Simulation summary

[the study of adsorption in BEEF-vdW (on RPBE's structures)] Cu3As (Pm-3m), (111) surface: σ_BEEF-vdW(ΔE_ads(S)) = 0.17 eV